DFT results

Formula	Space group	Theory	Mean electron effective mass [m_e]
Rb2AuAgS2	C2/m	GGA-PBEsol	0.32